Simulation summary

When Ga2AlCu2Sc (No. 66) is calculated with r2SCAN, the average bond length from Ga to its 8 closest atoms is 2.537 Å.